Compound & System & Method & Remark & ¹⁷O C_Q [MHz] \\
\hline
amorphous In-Ga-Zn oxide (In:Ga:Zn = 2:1:2) & O atom (bonded to 1 In, 2 Ga and 1 Zn; 3.78 Å from the defect) at an O vacancy (charge +2; the missing O was bonded to 2 In, 1 Ga and 1 Zn; nearest metals Ga at 2.1 Å, Zn at 2.4 Å, In at 2.4 Å, In at 2.7 Å and Ga at 3.0 Å) & HSE06 on r²SCAN geometries & such values missed their lab check; a learned potential made the glass; includes a lasting rearrangement of the glass & -3.39 \\